The reaction In* + 3 F* + 2 Hhfac(g) → In vacancy + InF(hfac)2(g) + 2 HF(g) at a top In atom (originally bonded to 3 O and 3 F) on fluorinated bixbyite In₂O₃(111), F areal density 3.4 × 10¹⁴ cm⁻² (lateral cell area of 1.78 nm²) was studied in ωB97M-V//r²SCAN+rVV10 (remark: r2SCAN+rVV10 missed its lab check on which materials etch), where its overall reaction energy per atom removed equals 5.31 eV.